{"compound": "Ba2SrBN3", "space_group": "P4/mmm", "method": "r²SCAN+SOC", "magnitude of the valence-band spin splitting [meV]": 0.00, "valence-band spin-splitting coefficient α [eV Å]": 0.00, "conduction-band spin splitting [meV]": 0.00, "spin-splitting coefficient α_CB [eV Å]": 0.00}
{"compound": "monoclinic sodium thallium silver oxide (Na4Tl3AgO8)", "space_group": "C2/m", "method": "r²SCAN+SOC", "magnitude of the valence-band spin splitting [meV]": 0.00, "valence-band spin-splitting coefficient α [eV Å]": 0.00, "conduction-band spin splitting [meV]": 0.00, "spin-splitting coefficient α_CB [eV Å]": 0.00}
{"compound": "hexagonal strontium tin oxide (Sr2Sn3O8)", "space_group": "P63mc", "method": "r²SCAN+SOC", "magnitude of the valence-band spin splitting [meV]": 2, "conduction-band spin splitting [meV]": 0.00}
{"compound": "C19H13BrO", "space_group": "P-1", "method": "r²SCAN+SOC", "magnitude of the valence-band spin splitting [meV]": 0.00, "valence-band spin-splitting coefficient α [eV Å]": 0.00, "conduction-band spin splitting [meV]": 0.00, "spin-splitting coefficient α_CB [eV Å]": 0.00}
{"compound": "trigonal thallium lead scandium chloride (TlPbScCl6)", "space_group": "P-31c", "method": "r²SCAN+SOC", "magnitude of the valence-band spin splitting [meV]": 0.00, "valence-band spin-splitting coefficient α [eV Å]": 0.00, "conduction-band spin splitting [meV]": 0.00, "spin-splitting coefficient α_CB [eV Å]": 0.00}
{"compound": "Ga2GeO4", "space_group": "Ama2", "method": "r²SCAN+SOC", "magnitude of the valence-band spin splitting [meV]": 0.00, "conduction-band spin splitting [meV]": 24}
{"compound": "Mg2TaNi3Bi3", "space_group": "Cc", "method": "r²SCAN+SOC", "magnitude of the valence-band spin splitting [meV]": 55, "valence-band spin-splitting coefficient α [eV Å]": 0.48, "conduction-band spin splitting [meV]": 18}
{"compound": "C4H14Cl2N2", "space_group": "P21/c", "method": "r²SCAN+SOC", "magnitude of the valence-band spin splitting [meV]": 0.00, "valence-band spin-splitting coefficient α [eV Å]": 0.00, "conduction-band spin splitting [meV]": 0.00, "spin-splitting coefficient α_CB [eV Å]": 0.00}
{"compound": "triclinic C11H17N5O", "space_group": "P-1", "method": "r²SCAN+SOC", "magnitude of the valence-band spin splitting [meV]": 0.00, "valence-band spin-splitting coefficient α [eV Å]": 0.00, "conduction-band spin splitting [meV]": 0.00, "spin-splitting coefficient α_CB [eV Å]": 0.00}
{"compound": "orthorhombic In3PTe3", "space_group": "Pmn21", "method": "r²SCAN+SOC", "magnitude of the valence-band spin splitting [meV]": 19, "valence-band spin-splitting coefficient α [eV Å]": 0.86, "conduction-band spin splitting [meV]": 15, "spin-splitting coefficient α_CB [eV Å]": 0.99}
{"compound": "CdIn2GeN4", "space_group": "I-42m", "method": "r²SCAN+SOC", "magnitude of the valence-band spin splitting [meV]": 0.00, "valence-band spin-splitting coefficient α [eV Å]": 0.07, "conduction-band spin splitting [meV]": 0.00}
{"compound": "triclinic KAgS2O7", "space_group": "P-1", "method": "r²SCAN+SOC", "magnitude of the valence-band spin splitting [meV]": 0.00, "valence-band spin-splitting coefficient α [eV Å]": 0.00, "conduction-band spin splitting [meV]": 0.00, "spin-splitting coefficient α_CB [eV Å]": 0.00}
{"compound": "monoclinic cesium cadmium chloride (Cs2Cd3Cl8)", "space_group": "C2/m", "method": "r²SCAN+SOC", "magnitude of the valence-band spin splitting [meV]": 0.00, "valence-band spin-splitting coefficient α [eV Å]": 0.00, "conduction-band spin splitting [meV]": 0.00, "spin-splitting coefficient α_CB [eV Å]": 0.00}
{"compound": "Ca3Zr2SnN6", "space_group": "C2/m", "method": "r²SCAN+SOC", "magnitude of the valence-band spin splitting [meV]": 0.00, "valence-band spin-splitting coefficient α [eV Å]": 0.00, "conduction-band spin splitting [meV]": 0.00, "spin-splitting coefficient α_CB [eV Å]": 0.00}
{"compound": "monoclinic C15H17Cl2NO", "space_group": "Cc", "method": "r²SCAN+SOC", "magnitude of the valence-band spin splitting [meV]": 0.00, "conduction-band spin splitting [meV]": 0.00}
{"compound": "tetragonal Ra2Ca2Sb2O", "space_group": "I4/mmm", "method": "r²SCAN+SOC", "magnitude of the valence-band spin splitting [meV]": 0.00, "valence-band spin-splitting coefficient α [eV Å]": 0.00, "conduction-band spin splitting [meV]": 0.00, "spin-splitting coefficient α_CB [eV Å]": 0.00}
{"compound": "monoclinic potassium lithium thallium fluoride (KLiTlF5)", "space_group": "C2/c", "method": "r²SCAN+SOC", "magnitude of the valence-band spin splitting [meV]": 0.00, "valence-band spin-splitting coefficient α [eV Å]": 0.00, "conduction-band spin splitting [meV]": 0.00, "spin-splitting coefficient α_CB [eV Å]": 0.00}
{"compound": "triclinic gallium selenide (GaSe2)", "space_group": "P1", "method": "r²SCAN+SOC", "magnitude of the valence-band spin splitting [meV]": 17, "conduction-band spin splitting [meV]": 8, "spin-splitting coefficient α_CB [eV Å]": 0.19}
{"compound": "SrNbF7", "space_group": "P21/m", "method": "r²SCAN+SOC", "magnitude of the valence-band spin splitting [meV]": 0.00, "valence-band spin-splitting coefficient α [eV Å]": 0.00, "conduction-band spin splitting [meV]": 0.00, "spin-splitting coefficient α_CB [eV Å]": 0.00}
{"compound": "RbPd2Se3", "space_group": "P-3m1", "method": "r²SCAN+SOC", "magnitude of the valence-band spin splitting [meV]": 0.00, "valence-band spin-splitting coefficient α [eV Å]": 0.00, "conduction-band spin splitting [meV]": 0.00, "spin-splitting coefficient α_CB [eV Å]": 0.00}
{"compound": "orthorhombic LiTiO(PO4)", "method": "r²SCAN+SOC", "magnitude of the valence-band spin splitting [meV]": 0.00, "valence-band spin-splitting coefficient α [eV Å]": 0.00, "conduction-band spin splitting [meV]": 0.00, "spin-splitting coefficient α_CB [eV Å]": 0.00}
{"compound": "monoclinic C16H18O4", "space_group": "P21/c", "method": "r²SCAN+SOC", "magnitude of the valence-band spin splitting [meV]": 0.00, "valence-band spin-splitting coefficient α [eV Å]": 0.00, "conduction-band spin splitting [meV]": 0.00, "spin-splitting coefficient α_CB [eV Å]": 0.00}
{"compound": "Tl4Ba3O9", "space_group": "R3", "method": "r²SCAN+SOC", "magnitude of the valence-band spin splitting [meV]": 0.00, "valence-band spin-splitting coefficient α [eV Å]": 0.06, "conduction-band spin splitting [meV]": 0.00}
{"compound": "orthorhombic calcium arsenide (Ca3As4)", "space_group": "Fdd2", "method": "r²SCAN+SOC", "magnitude of the valence-band spin splitting [meV]": 0.00, "conduction-band spin splitting [meV]": 0.00, "spin-splitting coefficient α_CB [eV Å]": 0.14}
{"compound": "orthorhombic CoSbO4", "space_group": "Cmmm", "method": "r²SCAN+SOC", "magnitude of the valence-band spin splitting [meV]": 0.00, "valence-band spin-splitting coefficient α [eV Å]": 0.00, "conduction-band spin splitting [meV]": 0.00, "spin-splitting coefficient α_CB [eV Å]": 0.00}
{"compound": "TlSnSbO6", "space_group": "P42nm", "method": "r²SCAN+SOC", "magnitude of the valence-band spin splitting [meV]": 0.00, "conduction-band spin splitting [meV]": 0.00}
{"compound": "orthorhombic barium calcium zinc oxide (BaCaZnO3)", "space_group": "Cmcm", "method": "r²SCAN+SOC", "magnitude of the valence-band spin splitting [meV]": 0.00, "valence-band spin-splitting coefficient α [eV Å]": 0.00, "conduction-band spin splitting [meV]": 0.00, "spin-splitting coefficient α_CB [eV Å]": 0.00}
{"compound": "K2AgGaF6", "space_group": "Fm-3m", "method": "r²SCAN+SOC", "magnitude of the valence-band spin splitting [meV]": 0.00, "valence-band spin-splitting coefficient α [eV Å]": 0.00, "conduction-band spin splitting [meV]": 0.00, "spin-splitting coefficient α_CB [eV Å]": 0.00}
{"compound": "triclinic CaS2O7", "space_group": "P-1", "method": "r²SCAN+SOC", "magnitude of the valence-band spin splitting [meV]": 0.00, "valence-band spin-splitting coefficient α [eV Å]": 0.00, "conduction-band spin splitting [meV]": 0.00, "spin-splitting coefficient α_CB [eV Å]": 0.00}
{"compound": "monoclinic C5H9NO", "space_group": "P21/c", "method": "r²SCAN+SOC", "magnitude of the valence-band spin splitting [meV]": 0.00, "valence-band spin-splitting coefficient α [eV Å]": 0.00, "conduction-band spin splitting [meV]": 0.00, "spin-splitting coefficient α_CB [eV Å]": 0.00}
{"compound": "melilite-type Ba2ZnGe2OS6", "method": "r²SCAN+SOC", "magnitude of the valence-band spin splitting [meV]": 0.00, "conduction-band spin splitting [meV]": 0.00}
{"compound": "RbCu2H3", "space_group": "Cmcm", "method": "r²SCAN+SOC", "magnitude of the valence-band spin splitting [meV]": 0.00, "valence-band spin-splitting coefficient α [eV Å]": 0.00, "conduction-band spin splitting [meV]": 0.00, "spin-splitting coefficient α_CB [eV Å]": 0.00}